{"compound": "hfac adsorbed on Al/Cu-terminated η2-CuAl(001) (axes b < c < a)", "system": "hfac: hexafluoroacetylacetonate", "method": "rev-vdW-DF2", "remark": "some starts fell apart, so it may be short-lived", "d_min(O–Al), adsorbate O to surface Al [angstrom]": 1.75, "d_min(C–Al), adsorbate C to surface Al [angstrom]": 2.13, "maximum O-C bond length within the adsorbate [angstrom]": 1.40, "longest carbon-carbon bond length in the adsorbate [angstrom]": 1.52, "maximum C-F bond length within the adsorbate [angstrom]": 1.40}
{"compound": "a Si dangling bond (backed by three Si) near the interface of HfO2 on Si(001)", "system": "0.6 Å into the Si from interface 1, the upper (001) face of Si against HfO2, total charge 0, reaction: Si• + NH3 → Si-NH2 + H", "method": "RPBE", "remark": "one path at one site in one model; the bonds that change differ from those named; the released atom ends up bonded, not free; not checked against measurements", "apparent reaction barrier measured from the isolated neutral dangling bond and gaseous NH₃ [eV]": 2.32}